First-principles data

Task: estimate the one-shot HSE06 on r2SCAN+rVV10 orbitals and geometries result for an unsupported 3-cation-layer (111) slab cleaved from ferroelectric o-HfO2 (Pca21) (polar along c, each face carrying 4 H2O per 45 Å² surface cell) (remark: not checked against measurements; includes the effect of the field from its faces' net charge).
Answer: surface excess energy per unit area relative to the parent crystal and gaseous H2O at 0 K, averaged over both sides -0.146 J/m^2 and E_rel w.r.t. monoclinic P21/c bulk and H2O(g) at 0 K 3.5 meV per cation